DFT results

Crystal, Symmetry, System, Method, Result, expt.
Nb, "Im-3m, No. 229", -, DFT (PBEsol), electron-phonon coupling constant λ 1.390; electrons' mean free path at 300 K 2.726 nm, electron–phonon coupling constant = 1 (approximate)
Al3NiPtCo, "P4mm, No. 99", with the lattice vectors of IrPtNiAl3, DFT-LDA, calculated band gap 0.00 eV, -
MoPt, Pmma, +0.75% biaxial strain in the (010) plane, MACE-MPA-0 (machine-learned potential), "energy relative to the unstrained cell 2.930 meV/atom; mean in-plane stress, positive in tension 4.056 GPa", -
niningerite (MgS), -, [001] axis strained uniaxially by +1%, revPBE+D3(BJ), "energy relative to the unstrained cell 0.801 meV/atom; uniaxial stress, positive in tension 1.596 GPa", -
cubic NiAs2, -, -, DFT (PBEsol), Poisson's ratio (Hill average) 0.297; longitudinal speed of sound in a polycrystal 5.404 km/s; transverse speed of sound in a polycrystal 2.903 km/s; elastic Debye temperature 386.8 K, -
rock salt CaTe, "Fm-3m, No. 225", P = 8 GPa, GW (G₀W₀@PBE), calculated smallest direct gap 3.515 eV, -
NiAgIr2, P4/mmm, -, DFT-LDA, volume 13.6 Å³/atom, -
TiPbS3, "P4mm, No. 99", -, DFT (PBEsol), volume 22.9 Å³/atom, -